DFT results

DD-PBE0 on HSE06 geometries predicts that the $\mathrm{Ru_{i}}$ defect in alpha-aluminum oxide (charge +1, spin 1/2, about Ci symmetry, nucleus: Al with 6 O at 1.84 to 2.05 Å, 2.84 Å from the atom with the most spin, mean of 2 alike) (remark: the isotropic part lacks core polarization) has an isotropic ²⁷Al hyperfine coupling a of -3.20 MHz and an axial ²⁷Al hyperfine coupling b (A∥ = a + 2b) of 0.69 MHz.
DD-PBE0 on HSE06 geometries gives Ag on Al's site in wurtzite AlN (space group P63mc) (charge 0, spin 1, about C1 symmetry, nucleus: Al with 4 N at 1.87 to 1.89 Å, 1.87 Å from the atom with the most spin, the higher in axial coupling's size of 2 such) (remark: the isotropic part lacks core polarization) an isotropic ²⁷Al hyperfine coupling a of -10.3 MHz and an axial ²⁷Al hyperfine coupling b (A∥ = a + 2b) of 0.50 MHz.